Formula	Space group	System	Functional	Result
HfSbY	-	(100) surface slab, ~8 Å thick, indexed on the ordered crystal's axes, outermost Y replaced by Gd	PBEsol	total magnetic moment per atom 1.34 Bohr magnetons per atom
AlAu2CaGa	-	(100) surface slab, ≈8 Å thick, Al → Mg substitution at the outermost Al sites	HSEsol+SOC	vacuum work function 3.66 eV
BaGa2IrPt	P4/nmm	-	r2SCAN+SOC	electronic density of states near the Fermi level (within about 0.4 eV) 0.436 states/eV per atom
RhTi2(001) slab	I4/mmm	slab thickness = 4.8 Å	HSE06	vacuum work function 3.73 eV